Computed values

compound, space group, system, functional, result
Be2Ni3Si4, P-3m1, compare: mixture, BEEF-vdW, formation energy calculated with the BEEF-vdW functional -0.272 eV per atom; BEEF-vdW ensemble spread in E_form 0.093 eV per atom; spread in the energy relative to the mixture of competing phases 50 meV atom⁻¹; ensemble fraction with E < E(competing-phase mixture) 9 %
Na2KS, P-3m1, compare: mixture, BEEF-vdW, formation energy calculated with the BEEF-vdW functional -0.788 eV per atom; BEEF-vdW ensemble spread in E_form 0.134 eV per atom; spread in the energy relative to the mixture of competing phases 11 meV atom⁻¹; ensemble fraction with E < E(competing-phase mixture) 0.0 %
Pd2Ca7Sr, Fm-3m, compare: unasked, BEEF-vdW, formation energy calculated with the BEEF-vdW functional -0.314 eV per atom; BEEF-vdW ensemble spread in E_form 0.113 eV per atom
Ba4PtBiP, P4/mmm, compare: mixture, BEEF-vdW, formation energy calculated with the BEEF-vdW functional -0.942 eV per atom; BEEF-vdW ensemble spread in E_form 0.176 eV per atom; spread in the energy relative to the mixture of competing phases 28 meV atom⁻¹; ensemble fraction with E < E(competing-phase mixture) 2 %
beta-palladium hydride, -, compare: structure, BEEF-vdW, formation energy calculated with the BEEF-vdW functional 0.051 eV per atom; BEEF-vdW ensemble spread in E_form 0.055 eV per atom; uncertainty in the energy above the trial's reported lower-energy polymorph 53 meV atom⁻¹; fraction of the ensemble placing it below the lower-energy structure in its trial report 23 %